Simulation summary

At the r2SCAN on r2SCAN+rVV10 geometries level, one N2 molecule in a-La2Si2O7 (remark: not checked against measurements; a learned potential made the glass; in some cells a lower path may be missing, or what the saddle joins is unconfirmed, or the top is approximate, as no saddle converged, or a lower site may be missing, or the barrier is only a lower bound for its path, or one of the path's saddles is unconfirmed, so the barrier may be too low) shows a barrier to diffusion (highest point of the easiest path through the glass, relative to the lowest site, median over 5 cells) of 1.91 eV.